First-principles data

Calculations on BaRh2Si2 (P2_1/c, monoclinic) with r2SCAN meta-GGA yield a ΔH_f of -0.96 eV atom⁻¹.
Calculations on the (100) Ti2BN surface (Cmcm, orthorhombic) (4.7 Å thick film) with r2SCAN meta-GGA yield a specific surface energy of 3.15 J/m².
Calculations on Co2Pt4AuCu (P4mm, tetragonal) with SCAN+rVV10 (remark: doubtful: it includes the strain energy of another functional's geometry) yield a ΔH_f of -0.15 eV atom⁻¹.
With DD-RSH-CAM, we obtain for Ge substituting for Al (next to 2 P and 2 Sb) in Al3P2Sb (I-4m2) (1 in 15) (remark: doubtful: the moment doesn't fit the electron count, so bands are partly filled on this k-mesh) a calculated width of the largest electronic gap close to E_F of 0.837 eV, a calculated ε(lowest unoccupied) − ε(highest occupied) of 0.000 eV, a net μ_spin per cell of 0.750 Bohr magnetons and a highest spin moment of any atom of 0.105 Bohr magnetons.
Calculations on the (101) surface of CaPd2Au4 (I4/mmm) (4.2 Å film) with GGA-PBEsol (remark: doubtful) yield a density of electronic states g(E) within roughly 0.2 eV on either side of the Fermi level of 0.416 states/eV per atom.
Calculations on V_P^{0} (next to 3 Cu) in Sr2CoCuP2 (P-6m2, hexagonal) (24-atom cell, chemical potentials of the pure elements) with PET-OMat-S (machine-learned potential) yield a formation energy E_f of 3.21 eV.
With SevenNet-0 (machine-learned potential), we obtain for CaLaPTe (R3m, rhombohedral) a ΔH_f of -1.60 eV atom⁻¹.
With DSH, we obtain for TaNbV2O10 (P1, triclinic) a calculated width of the largest electronic gap close to E_F of 4.515 eV and a calculated ε(lowest unoccupied) − ε(highest occupied) of 4.515 eV.
With HSE06 hybrid DFT, we obtain for C_N in Y2SnN (P6_3/mmc, hexagonal) (substitution level 1/8) a substitution energy E_sub of 2.13 eV.
Calculations on a (11-20) film of IrCu3Al6 (about 8 Å thick, with Ga for the outermost Al) with GGA-PBEsol yield a work function φ of 4.70 eV.
With HSE06 hybrid DFT, we obtain for Ir substituting for Co in RuCo2CuAl4 (C2/m) (1 in 8) a substitution energy E_sub of -1.42 eV.
With r2SCAN meta-GGA, we obtain for the (100) La2Ni2Sn surface (P4/mbm, tetragonal) (11.2 Å thick film) a work function φ of 2.36 eV.
Calculations on a 2D form of Na2TcI6 (R-3, rhombohedral) (2L) with r2SCAN meta-GGA yield a work function φ of 6.09 eV.
Calculations on Te substituting for Se (3-fold site) in Sb5Se8 (F-43m) (1 in 32) with GGA-PBEsol yield a density of electronic states g(E) within roughly 0.4 eV on either side of the Fermi level of 0.257 states/eV per atom.
Calculations on W_Hf in Sc3HfPd4 (R-3m, rhombohedral) (substitution level 1/4) with r2SCAN meta-GGA yield a density of electronic states g(E) within roughly 0.4 eV on either side of the Fermi level of 0.721 states/eV per atom.
With GGA-PBEsol, we obtain for TiMn2Pt3 (Cmmm, orthorhombic) (remark: not the ground state) a ΔH_f of -0.53 eV atom⁻¹.
With DFT-LDA, we obtain for the (010) CsRbTlBi surface (Imm2, orthorhombic) (15.7 Å thick film) a valence band maximum below the vacuum level of 2.49 eV.
Calculations on La_Ag^{0} in La3Pd2Ag (R-3c, rhombohedral) (24 atoms per supercell) with r2SCAN meta-GGA (remark: doubtful: the result may have an error that comes from the set-up or the analysis) yield an avg. 1NN radial relaxation around the defect (+ outward, − inward) of 0.005 Å.
Calculations on neutral vanadium on the Ru site in VRu4Ge3 (I4/mmm, tetragonal) (32-atom cell, chemical potentials of the pure elements) with PET-OMat-S (machine-learned potential) yield a formation energy E_f of 0.01 eV.
With PBEsol+DMFT, we obtain for Mo_Al in delafossite AgAlO2 (R-3m, rhombohedral) (substitution level 1/7) a long-time d-shell moment in the paramagnet (maximum over sites) of 2.741 Bohr magnetons and an instantaneous d-shell moment (maximum over sites) of 2.917 Bohr magnetons.
Calculations on V_Si^{0} (site 1 of 3) in TiSi5C6 (R3, rhombohedral) (48-atom cell, chemical potentials of the pure elements) with r2SCAN meta-GGA yield a formation energy E_f of 7.60 eV.
With HSE06 hybrid DFT, we obtain for the (101) ordered Sn0.5Ge0.5Se2 surface (P-42c, tetragonal) (5.0 Å thick film) a calculated band gap E_g of 2.54 eV.
Calculations on V_S^{0} (site 1 of 4) in WSSe (Pm, monoclinic) (24 atoms per supercell) with r²SCAN+D3(BJ) yield an avg. 1NN radial relaxation around the defect (+ outward, − inward) of -0.043 Å and a maximum atomic displacement in the host lattice of 0.052 Å.
With PET-MAD-S 1.6+D3(BJ) (machine-learned potential), we obtain for MgBeSe2 (Cm, monoclinic) an isotropic shear modulus μ (Hill approximation) of 29.75 GPa, a VRH-averaged elastic modulus E of 76.73 GPa, a Voigt-Reuss-Hill Poisson ratio ν_VRH of 0.290, a longitudinal wave speed c_L in a polycrystal of 5.156 km s⁻¹, a polycrystalline transverse sound velocity of 2.806 km s⁻¹ and a Debye temperature from elastic constants of 337.7 K.
With GGA-PBEsol, we obtain for a (100) thin film of WIr3 (thickness ≈ 9 Å, indexed as {0001} in the underlying hexagonal cell) a density of electronic states g(E) within roughly 0.2 eV on either side of the Fermi level of 0.768 states/eV per atom.
Calculations on the (11-20) SrCoSeO6 surface (P312, trigonal) (7.3 Å thick film) with r²SCAN+rVV10 yield a valence band maximum below the vacuum level of 6.81 eV.
Calculations on Sn_P (site 1 of 2) in ZnP2 (Pna2_1, orthorhombic) (substitution level 1/16) with r2SCAN meta-GGA (remark: doubtful) yield a calculated width of the largest electronic gap close to E_F of 0.733 eV. Measurements on undoped ZnP2 (black modification (type 2)) find a band gap of 1.6 eV (single crystal, 2 K, from C exciton series, E parallel to c).
Calculations on Bi_S (site 3 of 3) in CdS (R3m, rhombohedral) (substitution level 1/12) with r2SCAN meta-GGA yield a substitution energy E_sub of 3.14 eV.
With PET-OMat-S (machine-learned potential), we obtain for the (010) Sc6GeSe2S3 surface (C2/m, monoclinic) (16.8 Å thick film) a specific surface energy of 0.80 J/m².
With DD-r²SCANH+SOC, we obtain for SrAgBiSe3 (P2_1/m, monoclinic) a calculated width of the largest electronic gap close to E_F of 1.083 eV and a calculated ε(lowest unoccupied) − ε(highest occupied) of 1.083 eV.
Calculations on V_Pt^{0} in PtPd9Zn2 (P4/mmm, tetragonal) (48 atoms per supercell) with HSEsol yield a density of electronic states g(E) within roughly 0.4 eV on either side of the Fermi level of 0.755 states/eV per atom.
Calculations on Sb_S (site 2 of 3) in Mo3VS6Se2 (P-6m2, hexagonal) (substitution level 1/18) with HSE06 hybrid DFT (remark: doubtful: it includes the strain energy of another functional's geometry) yield a substitution energy E_sub of 2.53 eV.